Computed values

orthorhombic Ga₃AlSb₂As₂ [Amm2] by r2SCAN meta-GGA => density 5.062 g/cm³, mean distance to the nearest neighbour 2.529 Å, lattice constant a 4.181 Å, lattice constant b 8.357 Å, lattice constant c 11.82 Å, mean distance from Sb to its 4 nearest neighbours 2.621 Å
triclinic Ag₄Zn₂SnGeS₈ [P1] by HSE06 hybrid DFT => density 4.637 g/cm³, mean distance to the nearest neighbour 2.366 Å, lattice constant a 6.562 Å, lattice constant b 6.787 Å, lattice constant c 8.121 Å, mean distance from Sn to its 4 nearest neighbours 2.402 Å